compound; system; method; remark; ¹⁷O quadrupolar coupling constant C_Q [MHz]
amorphous In-Zn oxide (In:Zn = 5:1); "O atom (bonded to 4 In; to 3 In without the defect; 2.73 Å from the defect) at an O vacancy holding one H (charge -1; as H on metal; the missing O was bonded to 4 In; nearest metals In at 1.7 Å, In at 2.4 Å, In at 2.4 Å, In at 2.8 Å and Zn at 3.4 Å)"; LAK on r²SCAN geometries; "such values missed their lab check; a learned potential made the glass; metals trap two of the electrons, and in HSE06 such forms are almost never as stable as charge +1"; -1.92
amorphous ternary oxide containing gallium and zinc in a mole ratio of 1 to 2; O atom (bonded to 4 Zn at 1.92 to 2.10 Å), quenched structure 6, no defects; LAK on r²SCAN geometries; "such values missed their lab check; a learned potential made the glass"; 3.57